crystal; system; method; remark; thermochemical onset at 0 K [eV]
CrOCl(NH₂)⁻ formation by electron attachment to gas-phase CrO₂Cl(NH₂) with loss of a neutral oxygen atom; -; PBE0-D3(BJ)//ωB97X-D3(BJ); "not checked against measurements; the double hybrid and the other functionals disagree"; 1.97
dipolar dissociation (DD) channel e⁻ + CdF₂ → F⁻ + [CdF]⁺ + e⁻ (gas phase); -; PBE0-D3(BJ)//ωB97X-D3(BJ); not checked against measurements; 10.13
gas-phase dissociative ionization e⁻ + BH2Me → BHMe⁺ + H + 2 e⁻; -; PBE0-D3(BJ)//ωB97X-D3(BJ); not checked against measurements; 11.32
the gas-phase dissociative ionization e⁻ + WH2Cl3 → WHCl3⁺ + H + 2 e⁻; -; r2SCAN-D4//ωB97X-D3(BJ); "not checked against measurements; a structure keeps a stray imaginary mode"; 10.31
gas-phase dissociative ionization e⁻ + StBu → (CH3)2CS⁺ + CH3 + 2 e⁻; parent molecule: tert-butanethiyl radical; PBE0-D3(BJ)//ωB97X-D3(BJ); not checked against measurements; 9.76
gas-phase dissociative electron attachment e⁻ + Mg(NH2)(OtBu) → Mg(NH2) + OtBu⁻; -; ωB97M-V//ωB97X-D3(BJ); not checked against measurements; 2.46
gas-phase dissociative ionization e⁻ + Si(vinyl)F → SiF + C2H3⁺ + 2 e⁻; -; CCSD(T)//ωB97X-D3(BJ); not checked against measurements; 12.28
electron-induced dipolar dissociation of gaseous AlF(OH) into AlF⁺ and OH⁻; -; ωB97M-V//ωB97X-D3(BJ); not checked against measurements; 11.14
dipolar dissociation (DD) channel e⁻ + C₂F₅CH₂OH → H⁻ + [CF₃CF₂CHOH]⁺ + e⁻ (gas phase); parent molecule: 2,2,3,3,3-pentafluoro-1-propanol; B2GP-PLYP-D3(BJ)//ωB97X-D3(BJ); not checked against measurements; 11.61
dissociative electron attachment to gas-phase PtBr yielding Br⁻ and Pt; -; CCSD(T)//ωB97X-D3(BJ); "not checked against measurements; a ground state's spin is unsure"; -0.42
CBr⁻ formation by electron attachment to gas-phase CFBr with loss of a neutral fluorine atom; -; CCSD(T)//ωB97X-D3(BJ); not checked against measurements; 3.48
gas-phase dissociative ionization e⁻ + GaMe(NH3) → GaMe⁺ + NH3 + 2 e⁻; -; PBE0-D3(BJ)//ωB97X-D3(BJ); not checked against measurements; 8.05